1. gas-phase reaction HfCp(OtBu)3 → HfCp(OtBu)2 + OtBu: a collision-limit estimate on ωB97M(2)//PBE0-D3(BJ) (remark: not checked against measurements) log10(k∞,max/s⁻¹) at 200 °C -32.8, log10(k∞,max/s⁻¹) at 300 °C -23.5, log10(k∞,max/s⁻¹) at 400 °C -17.0
2. amorphous multicomponent oxide with In, Ga and Zn cations in a mole ratio of 3:1:2, Zn atom (bonded to 4 O; 2.91 Å from the defect) at an O vacancy (charge +2; the missing O was bonded to 2 In, 1 Ga and 1 Zn; nearest metals In at 2.1 Å, In at 2.3 Å, Ga at 2.4 Å, Zn at 2.9 Å and Ga at 3.3 Å): r²SCAN (remark: not checked against measurements; a learned potential made the glass; includes a lasting rearrangement of the glass; without the cell's charged background, about 0.2 eV higher per unit of positive charge; with the core hole its sign may differ) initial-state zinc 1s core-electron binding energy minus its mean value in the film without defects 0.13 eV, initial-state contribution to the Zn 1s binding energy shift, referenced to the same atom with no defect present 0.06 eV
3. Si substituting for Al at the coincidence interface of Al3Sc(111) with Ru(0001), substituting on the most compressed Al site, one solute atom per 0.87 nm², matched at 3:13 surface cells, rotated by 16.1°, Ru strained by 2.7% and 2.7%: r²SCAN (remark: not checked against measurements; an idealized interface, with no sites tried inside the Ru) E_seg relative to a substitutional site in bulk Al₃Sc (negative if bound) -0.32 eV
4. an O vacancy near the interface of HfO2/SiO2 on Si(001), 0.1 Å into the amorphous HfO2 from interface 2, the first interface of SiO2 with HfO2, total charge 0, reaction: the O vacancy + H2 → 2 H on its cations: HISS (remark: one path at one site in one model; not checked against measurements) forward activation energy 0.29 eV, E_a,rev 2.28 eV, reaction energy ΔE_r (E_FS − E_IS) -2.00 eV
5. antipolar Pbca HfO₂ (010) slab in vacuum (4 cation layers), orientation given in the axes of a 10.0 × 5.2 × 5.0 Å cell, both faces clean: one-shot HSE06 on r²SCAN+rVV10 orbitals and geometries (remark: this method missed its lab check; it may have no barrier to the lower form; only metastable; the k-mesh can miss a band edge) average bulk-referenced IP of the two surfaces 9.98 eV
6. structurally amorphous NiSi₂, static configuration from a melt quench: LDA + Kubo-Greenwood on PBEsol geometries (remark: the same calculation in r2SCAN missed its lab check on glasses; such Si-rich glasses come out far too low; a learned potential made the glass) residual resistivity ρ_0 146 μΩ·cm
7. Al(C2H5)2Cl adsorbed on Al-terminated RuAl(100): detailed balance with unit sticking on optB88-vdW//rev-vdW-DF2 (remark: the same calculation in rev-vdW-DF2 missed its lab check on binding energies) log10 k_des (s⁻¹) at 200 °C -1.6, log10 k_des (s⁻¹) at 300 °C 1.9, log10 k_des (s⁻¹) at 400 °C 4.4
8. Cu in Fm3̄m, substrate-free layer, 3.1 nm thick, parallel to the (111) plane, 15-atomic-layer slab, ordered H adsorption on the top side at a coverage of 9 × 10¹⁴ atoms/cm², conduction along [12̄1] at 300 K: RPBE on rescaled r²SCAN geometries (remark: not checked against measurements) G_ball/W 35.5 G₀/nm, ballistic electrical conductance divided by cross-section area 0.864 ×10¹⁵ S/m², bulk-normalized ballistic conductance per area 0.806, conductivity normalised by its bulk value at the same constant τ 0.607, G_bal/G_bal,clean along the same crystal direction 0.839
9. CH₂CH(C)O(a) → CH₂CHO(a) + C(a) on the molybdenum (321) surface: harmonic transition-state theory on optB88-vdW//rev-vdW-DF2 (remark: the same calculation in rev-vdW-DF2 missed its lab check on barriers) log10 of the forward rate constant in s⁻¹ at 200 °C 7.0, log10 of the forward rate constant in s⁻¹ at 300 °C 8.1, log10 of the forward rate constant in s⁻¹ at 400 °C 8.9, log10 of the reverse rate coefficient in s⁻¹ per surface site at 300 °C, for unit coverages of the reacting species 6.5
10. gas-phase reaction MoO2Br2 + SiH(OSiH3)3 → MoH(O)2Br + SiBr(OSiH3)3, second reactant: a molecular model of a hydride; surface modeled: silica: ωB97X-D3(BJ) activation entropy at 298 K and 1 bar relative to the separated reactants on the singlet surface -197.0 J/(mol K), zero-point vibrational energy contribution to the enthalpy of activation from separated reactants along the singlet path 2.5 kJ mol⁻¹
11. low-density amorphous InGaZnO₄ (4.75 g/cm³), Ga atom (bonded to 4 O at 1.82 to 1.86 Å), quenched structure 8, no defects: LAK on r²SCAN geometries (remark: such values missed their lab check; a learned potential made the glass) quadrupole interaction constant C_Q of the ⁷¹Ga nucleus -8.6 MHz
12. HCHO + H channel of gas-phase OCH₃ dissociation, parent molecule: methoxy radical: B2GP-PLYP-D3(BJ)//ωB97X-D3(BJ) (remark: not checked against measurements) D_0 0.85 eV
13. (100) silicon with a 2×1 dimer reconstruction and every dimer atom singly F-terminated, etch step (*O)2(*SiF)SiF + HF(g) → (*O)(*SiF)SiF2 + *OH (HF breaking the Si-O back bond; O inserted in two of its back bonds), computational cell spanning 1.18 nm² in the surface plane: HSE06-D3(BJ)//r²SCAN+rVV10 (remark: r2SCAN+rVV10 missed its lab check on barriers) activation barrier relative to the adsorbed reactants 0.91 eV, barrier height relative to the separated reactants 0.66 eV, E_a,rev 1.06 eV, overall barrier height (largest energy of any state relative to any preceding state) 0.91 eV
14. B20 ReSi, geometry optimized at the r²SCAN level: r²SCAN + Boltzmann transport with a constant mean free path (remark: this method missed its lab check; the mean Hall coefficient's sign depends on the scattering that is assumed; the bands' parts of the mean Hall coefficient nearly cancel, so unequal scattering could change even its sign) ordinary R_H (295 K, B → 0) 0.297 ×10⁻¹⁰ m³/C
15. gas-phase ion-pair formation e⁻ + Al(vinyl)Cl → AlCl⁻ + C2H3⁺ + e⁻: r²SCAN-D4//ωB97X-D3(BJ) (remark: not checked against measurements) reaction threshold energy from thermochemistry at 0 K 10.35 eV
16. RuCl₄* + BH₂* → RuCl₃* + BH₂Cl* on Ru(0001): RPBE//rev-vdW-DF2 (remark: further bonds break past the saddle) transition-state energy relative to the separately adsorbed reactants 0.61 eV
17. am-Ga₂O₃, Ga atom (bonded to 4 O; 3.19 Å from the defect) at an O vacancy (charge 0; the missing O was bonded to 3 Ga; nearest metals Ga at 1.4 Å, Ga at 1.5 Å, Ga at 2.3 Å, Ga at 3.2 Å and Ga at 3.6 Å): LAK on r²SCAN geometries (remark: such values missed their lab check; a learned potential made the glass) quadrupole interaction constant C_Q of the ⁷¹Ga nucleus -10.0 MHz
18. the reaction CH2CHCH* → CHCHCH* + H* on Ni(111): optB88-vdW//rev-vdW-DF2 (remark: not checked against measurements) ΔE_rxn (species adsorbed separately) -0.11 eV
19. alpha-quartz SiO2 in P3221, B on Si's site, charge +1, spin 1, about C2 symmetry, nucleus: O with 1 B at 1.47 Å and 1 Si at 1.69 Å, with the most spin, mean of 2 alike: HSE (remark: a lower, rearranged state exists; HSE06, which gave the structure, may spread the hole too far) smallest-magnitude principal value of the ¹⁷O hyperfine tensor 24.4 MHz, principal component of A(¹⁷O) with the second-largest magnitude 25.4 MHz, largest-magnitude principal value of the ¹⁷O hyperfine tensor -113 MHz, core correction A_1c to the ¹⁷O Fermi-contact hyperfine coupling 39.1 MHz
20. perovskite (SrTiO₃)_4 cell with N occupying 1 and F occupying 1 of the O positions, configuration: lowest-energy found, stress: none, space group: Pm, axes: pseudocubic (a ≤ b ≤ c): r²SCAN+rVV10 (remark: not checked against measurements; functionals give different space groups; the cell is polar, so this may be a frozen ferroelectric's response; omits the quantum motion that keeps real SrTiO3 non-polar; includes local shifts around the defects) point-charge polarization with formal ionic charges 7.8 μC/cm2
21. AlH2Cl adsorbed on W(110): r²SCAN+rVV10//rev-vdW-DF2 (remark: the same calculation in rev-vdW-DF2 missed its lab check; some starts fell apart, so it may be short-lived) adsorbate binding energy (negative = attractive) -3.86 eV, E_form (ref. Al(s), HCl(g), H₂(g)) -3.96 eV
22. rutile SnO₂ in P4₂/mnm, Ti incorporated on the Sn sublattice, charge +1, spin 1/2, about C2v symmetry, nucleus: O with 1 Ti at 1.97 Å and 2 Sn at 2.09 Å, 2.79 Å from the atom with the most spin, mean of 4 alike: DD-PBE0 on HSE06 geometries ¹⁷O hyperfine coupling (A_xx + A_yy + A_zz)/3 -3.14 MHz, ¹⁷O anisotropic hfi parameter (A∥ − a)/2 -4.16 MHz, ¹⁷O quadrupolar coupling constant C_Q 4.39 MHz, integrated spin magnetization in the atom's Voronoi volume 0.022 electrons
23. bilayer of GaSe-type Ga2SSe (Se-Ga-Ga-S from the bottom) on H-MoTe2 sliding from AbA BaaB to AbA CbbC stacking, bottom-up stacking notation, uppercase anions, strained into a commensurate 1×1 cell: HSE06-D3(BJ) on r²SCAN+rVV10 geometries (remark: not checked against measurements) change in electrostatic potential difference across the slab (vacuum above minus vacuum below) 12.8 mV, switchable 2D polarization (half the absolute change in out-of-plane dipole moment per unit area) 0.057 pC/m
24. the (501)[010] symmetric tilt grain boundary in C11b WSi2: r²SCAN (remark: not checked against measurements) grain-boundary energy γ_GB 1.572 J/m², excess volume per area, ΔV/A 0.24 Å
25. wurtzite AlN, Al vacancy defect paired with a N vacancy defect, charge -2, atom: N with 3 Al at 1.78 to 1.80 Å, 2.1 Å from the defect: r²SCAN (remark: the vacancy's electrons may be shared out unevenly) ground-state Bader charge of N -2.32 e, defect-induced change in the Bader charge on nitrogen 0.08 e
26. wurtzite GaN in P6₃mc, Fe incorporated on the Ga sublattice paired with a N vacancy defect, charge +3, spin 5/2, about C3v symmetry, nucleus: Ga with 4 N at 1.94 to 1.96 Å, 4.11 Å from the atom with the most spin, mean of 3 alike: r²SCAN on HSE06 geometries (remark: the isotropic part lacks core polarization; in a test radical the isotropic part was over 25% off the all-electron value) Fermi contact term for ⁶⁹Ga -0.63 MHz, axial hyperfine coupling constant b of ⁶⁹Ga (with A∥ = a + 2b) 0.26 MHz
27. Si0.5Ge0.5(100)-(2×1), with one H on each dimer atom, reaction Ge-H* + Si2H6 → Ge-SiH3* + SiH4, 1.22 nm² cell, gas at 10 Pa: transition-state theory on HSE06-D3(BJ)//r²SCAN+rVV10 (remark: r2SCAN+rVV10 missed its lab check on sticking probabilities; one random arrangement of the alloy; with estimated vibrations) log10 of the net rate per site in s⁻¹ at 150 °C, ignoring competing reactions -18.6, log10 of the net rate per site in s⁻¹ at 250 °C, ignoring competing reactions -14.8, log10 of the net rate per site in s⁻¹ at 350 °C, ignoring competing reactions -12.2, log10 of the net rate per site in s⁻¹ at 450 °C, ignoring competing reactions -10.3
28. amorphous In-Ga-Zn oxide (In:Ga:Zn = 1:1:4), Zn atom (bonded to 4 O; 3.81 Å from the defect) at an O vacancy holding two H (charge 0; as two H on metals; the missing O was bonded to 1 Ga and 2 Zn; nearest metals Zn at 1.8 Å, Zn at 1.9 Å, Ga at 2.4 Å, Zn at 3.3 Å and Ga at 3.3 Å): LAK on r²SCAN geometries (remark: such values missed their lab check; a learned potential made the glass) ⁶⁷Zn NMR quadrupolar coupling parameter C_Q 15.2 MHz
29. the reaction NBN* → BN* + N* on Rh(211): optB88-vdW//rev-vdW-DF2 (remark: the same calculation in rev-vdW-DF2 missed its lab check; the barrier may be too low, as DFT didn't follow the whole path) energy barrier for the surface reaction from the adsorbed initial state 0.66 eV
30. gaseous GeH⁻, anion of: germylidyne radical: ωB97M-V//ωB97X-D3(BJ) spin multiplicity of the ground state 3
31. aqueous oxidation of the Si-Si bond of SiH2-SiH2 in the ring SiH2(SiH2)3 (a cluster model of amorphous silicon) by peracetic acid, 3 additional H2O treated explicitly, etchant at 1 mol dm⁻³, oxidation in one elementary step as an alternative to the lowest route found: r²SCAN-D4/SMD//B3LYP-D4 (remark: this method missed its lab check) Δ‡G at 25 °C (greatest increase from the reactants or any preceding local minimum) 56.9 kJ mol⁻¹
32. dissociation of adsorbed CCHCHCHCHC into CCHCHCCHC* and H* on Si-terminated C54 TiSi₂(111): rev-vdW-DF2 (remark: this method missed its lab check; the surface itself rearranges; the barrier may be far too high, as the path may not begin at the reactant's lowest pose) energy barrier for the surface reaction from the adsorbed initial state 1.20 eV